First-principles data

With r²SCAN, we obtain for ordered Ge0.75Si0.25 (R-3) a density of states within about 0.4 eV of the Fermi energy of 0.168 states/eV per atom.

Calculations on Cd substituting for As in NbAs (I41md) (1 in 18) with r2SCAN-L (remark: doubtful: it includes the strain energy of another functional's geometry) yield an energy of substitution of 3.74 eV.

With r²SCAN, we obtain for a (110) film of SrSiAs2 (about 10 Å thick (on the ordered crystal's own axes)) an electron affinity of 3.06 eV.

Calculations on Ir2In5 (C2/c) with PET-OMAD-S (machine-learned potential) yield a formation enthalpy of -0.15 eV per atom.

With HSE06, we obtain for a neutral thallium vacancy defect (6-fold site) in Fr2Tl3I5 (C2/m) (30-atom cell, from the pure elements) (remark: doubtful: it includes the strain energy of another functional's geometry) a formation energy E_f of 2.33 eV.

Calculations on the MoAl2 (001) surface (Cmcm) (7.3 Å film) with HISS (remark: doubtful: it includes the strain energy of another functional's geometry) yield a surface energy of 2.57 J m-2.

Calculations on the Zn5SSe2Te2 (010) surface (Cm) (6.1 Å film) with HISS (remark: doubtful: the step to a band edge, which was taken from another method's bands, may not hold here) yield a calculated band gap E_g of 3.03 eV.

With HSE06, we obtain for RhNiP (P4/nmm) (remark: doubtful: it includes the strain energy of another functional's geometry) a formation enthalpy of -0.84 eV per atom.

Calculations on the CaLa2Zn (001) surface (Immm) (12.3 Å film) with r2SCAN+SOC yield a workfunction of 2.56 eV.

Calculations on the Sc6Ru5Sn (001) surface (Immm) (20.3 Å film) with HSEsol yield a density of states within about 0.2 eV of the Fermi energy of 0.509 states/eV per atom.

Calculations on an antimony-for-selenium substitution in Ba5Bi2OSe (P4/mmm) (1 in 4) with HSE06 (remark: doubtful: it includes the strain energy of another functional's geometry) yield an energy of substitution of 2.65 eV.

Calculations on the Au3Zn (11-20) surface (P-6m2) (5.8 Å film) with LDA (remark: doubtful: it includes the strain energy of another functional's geometry) yield a surface energy of 1.74 J m-2.

Calculations on an iron-for-manganese substitution in Mn2Rh3Sb (P-3m1) (1 in 12) with r²SCAN yield a density of states within about 0.4 eV of the Fermi energy of 0.395 states/eV per atom, a spin polarization around the Fermi energy of 7.24 %, a net spin magnetization integrated over the cell of 60.84 Bohr magnetons and a largest local magnetic moment (spin contribution) of 4.015 Bohr magnetons.

Calculations on the neutral vacancy (site 4 of 4) in Se (P212121) (32-atom cell) with rVV10 yield a calculated widest DOS gap near the Fermi level E_F of 1.101 eV and a calculated energy gap between occupied and unoccupied states of 1.101 eV. As measured, undoped Se (trigonal) has a band gap of 1.8 eV (300 K, direct).

With r²SCAN, we obtain for Sn substituting for In in Ag2InSe2S (Cc) (1 in 6) an a of 7.252 angstrom, a unit cell dimension b of 12.70 angstrom, a unit cell dimension c of 7.174 angstrom, an avg. dopant–NN distance (4 neighbors) of 2.536 angstrom and a lattice volume change on a per-atom basis of 0.372 %.

Calculations on MgAg2Cu (I4/mmm) with PET-MAD-S 1.6 (machine-learned potential) yield a bulk modulus K of 83 GPa.